Calculated properties

V2Ir3In (P4/mmm)
functional: DFT (r2SCAN)
remark: without LO-TO splitting
maximum zone-center phonon frequency (no LO-TO splitting): 310 cm⁻¹

Mg2SCl2 (P-3m1)
functional: PET-OMAD-S+D3(BJ) (machine-learned potential)
remark: without LO-TO splitting
maximum zone-center phonon frequency (no LO-TO splitting): 384 cm⁻¹

SrCaAuAg (F-43m)
functional: HISS
remark: without LO-TO splitting
maximum zone-center phonon frequency (no LO-TO splitting): 163 cm⁻¹

AuSnSb (P3m1)
functional: vdW-DF-cx
remark: without LO-TO splitting
maximum zone-center phonon frequency (no LO-TO splitting): 135 cm⁻¹